First-principles data

Formula  Case  Theory  Remark  ¹¹⁵In nuclear quadrupole coupling constant (C_Q) [MHz]  Quadrupolar asymmetry parameter ηQ
amorphous InGaZnO4 (cooled at 270 K/ps)  In atom (bonded to 6 O; 3.98 Å from the defect) at an O vacancy (charge +2; the missing O was bonded to 2 In and 2 Zn; nearest metals In at 2.2 Å, In at 2.4 Å, Zn at 2.7 Å, Zn at 2.9 Å and Zn at 3.1 Å)  DFT-r2SCAN  such values missed their lab check, which had only other elements; a learned potential made the glass; the sign means little, as η is near 1  -262  1